Computed values

| formula | space group | case | method | remark | A_iso(¹⁷⁷Hf) [MHz] | dipolar ¹⁷⁷Hf hyperfine coupling constant T (A∥ = a_iso + 2T) [MHz] |
|---|---|---|---|---|---|---|
| monoclinic HfO2 | P21/c, no. 14 | bromine-for-oxygen substitution (Br_O), charge 0, spin 1/2, on the O site with 3 Hf at a mean 2.08 Å, about C1 symmetry, nucleus: Hf with 7 O at 2.04 to 2.23 Å, 3.24 Å from the atom with the most spin | PBEsol on HSE06 geometries | hardly checked against measurements for such a metal; the orbital term is left out, and may be large; the isotropic part lacks core polarization | 7.42 | -0.78 |